Simulation summary

According to r2SCAN with spin–orbit coupling, holes in O3-NaScO2 [R-3m] has a (PF/τ)_max (300 K) of 30 ×10¹⁰ W/(m K² s), a (PF/τ)_max (600 K) of 57 ×10¹⁰ W/(m K² s) and a (PF/τ)_max (900 K) of 72 ×10¹⁰ W/(m K² s).
At the HSE06 with spin–orbit coupling level, p-type transport in HgAsP [R3m, no. 160] shows a (PF/τ)_max (300 K) of 19 ×10¹⁰ W/(m K² s), a (PF/τ)_max (600 K) of 37 ×10¹⁰ W/(m K² s) and a (PF/τ)_max (900 K) of 67 ×10¹⁰ W/(m K² s).
At the r2SCAN with spin–orbit coupling level, conduction electrons in double perovskite Ca2InSbO6 shows a (PF/τ)_max (300 K) of 2.7 ×10¹⁰ W/(m K² s), a (PF/τ)_max (600 K) of 7.4 ×10¹⁰ W/(m K² s) and a (PF/τ)_max (900 K) of 13 ×10¹⁰ W/(m K² s).
At the HSE06 with spin–orbit coupling level, conduction electrons in CuScZrSe4 [Imma, no. 74] shows a (PF/τ)_max (300 K) of 4.1 ×10¹⁰ W/(m K² s), a (PF/τ)_max (600 K) of 15 ×10¹⁰ W/(m K² s) and a (PF/τ)_max (900 K) of 30 ×10¹⁰ W/(m K² s).
According to HSE06 with spin–orbit coupling, holes in AlVO4 [Cmcm] has a (PF/τ)_max (300 K) of 7.6 ×10¹⁰ W/(m K² s), a (PF/τ)_max (600 K) of 21 ×10¹⁰ W/(m K² s) and a (PF/τ)_max (900 K) of 32 ×10¹⁰ W/(m K² s).
According to r2SCAN with spin–orbit coupling, p-type transport in SrGe2O5 [C2/c, no. 15] has a (PF/τ)_max (300 K) of 14 ×10¹⁰ W/(m K² s), a (PF/τ)_max (600 K) of 21 ×10¹⁰ W/(m K² s) and a (PF/τ)_max (900 K) of 22 ×10¹⁰ W/(m K² s).
At the HSE06 with spin–orbit coupling level, conduction electrons in CsH5P2O6 [C2/c, no. 15] shows a (PF/τ)_max (300 K) of 9.3 ×10¹⁰ W/(m K² s), a (PF/τ)_max (600 K) of 21 ×10¹⁰ W/(m K² s) and a (PF/τ)_max (900 K) of 26 ×10¹⁰ W/(m K² s).
At the r2SCAN with spin–orbit coupling level, p-type transport in NaTaN2 [R-3m, no. 166] shows a (PF/τ)_max (300 K) of 20 ×10¹⁰ W/(m K² s), a (PF/τ)_max (600 K) of 59 ×10¹⁰ W/(m K² s) and a (PF/τ)_max (900 K) of 99 ×10¹⁰ W/(m K² s).
At the r2SCAN with spin–orbit coupling level, p-type transport in ZnMoO4 [C2/c, no. 15] shows a (PF/τ)_max (300 K) of 15 ×10¹⁰ W/(m K² s), a (PF/τ)_max (600 K) of 33 ×10¹⁰ W/(m K² s) and a (PF/τ)_max (900 K) of 38 ×10¹⁰ W/(m K² s).
At the HSE06 level, conduction electrons in KPrTe2 [R-3m, no. 166] shows a (PF/τ)_max (300 K) of 12 ×10¹⁰ W/(m K² s), a (PF/τ)_max (600 K) of 34 ×10¹⁰ W/(m K² s) and a (PF/τ)_max (900 K) of 61 ×10¹⁰ W/(m K² s).
According to r2SCAN with spin–orbit coupling, conduction electrons in GaS [R-3m, no. 166] has a (PF/τ)_max (300 K) of 18 ×10¹⁰ W/(m K² s), a (PF/τ)_max (600 K) of 54 ×10¹⁰ W/(m K² s) and a (PF/τ)_max (900 K) of 89 ×10¹⁰ W/(m K² s).
At the r2SCAN with spin–orbit coupling level, electrons in HgCdSe2 [Cm] (remark: The undoped crystal's own electrons and holes change the coefficient by 10 μV/K or more up to 10¹⁸ per cm³ at 600 K and up to 10¹⁹ at 900 K, and the second set's often at heavier doping and lower temperature too. Those values hang on the gap, and on giving electrons and holes the same relaxation time. r2SCAN usually makes a gap too narrow. HSE06 gives these bands a gap of 0.54 eV) shows a peak relaxation-time-normalized power factor at room temperature with S at least 100 μV K⁻¹ in absolute value of 0.46 ×10¹⁰ W/(m K² s), a peak relaxation-time-normalized power factor at 600 K with S at least 100 μV K⁻¹ in absolute value of 1.6 ×10¹⁰ W/(m K² s) and a peak relaxation-time-normalized power factor at 900 K with S at least 100 μV K⁻¹ in absolute value of 3.3 ×10¹⁰ W/(m K² s).